crystal  case  method  remark  vertical level above valence band of β-Ga2O3 (charge 0 to +1) [eV]  reorganisation energy released in charge state +1 after vertical charge transition from 0 [eV]  mass-weighted structural difference between the equilibrium geometries in charge states +1 and 0 [amu^½ Å]
interstitial H close to the a-Al₂O₃/(2̄01)-oriented β-Ga₂O₃ interface  0.2 Å into the β-Ga2O3 from interface 1, bonded to 1 O at charge +1, bonded to 3 Al at charge -1  hybrid DFT (HSE06)  one site in one model; one charge is only metastable; includes a wider rearrangement of the stack; not converged with the cell's size; this method missed its lab check; includes rebonding  1.65  4.18  14.6